DFT results

When a nanosheet of Li<sub>4</sub>OI<sub>2</sub> (strained +2.25% along both in-plane axes) is calculated with MS2, the CBM depth below vacuum is 1.18 eV.

We ran PBE0@PBE on a sheet of WMoSe4 and found that its CBM depth below vacuum is 3.08 eV.

We ran BLYP on a nanosheet of tungsten disulphide and found that its CBM depth below vacuum is 3.98 eV.

When a nanosheet of gallium monosulfide (strained +1.2% along both in-plane axes) is calculated with r2SCAN+D4, the CBM depth below vacuum is 3.63 eV.

When a sheet of Pb3GeSSe2Te is calculated with PBEsol (remark: doubtful), the CBM depth below vacuum is 3.63 eV.

When a nanosheet of GeSSe (in the SnSSe lattice) is calculated with HSE06@PBE (remark: doubtful), the CBM depth below vacuum is 5.69 eV.

When a nanosheet of BiInSe<sub>3</sub> is calculated with r²SCAN, the CBM depth below vacuum is 5.14 eV.

When a nanosheet of Bi<sub>2</sub>Al<sub>2</sub>As<sub>3</sub>I<sub>3</sub> is calculated with optB86b-vdW (remark: doubtful), the CBM depth below vacuum is 4.38 eV.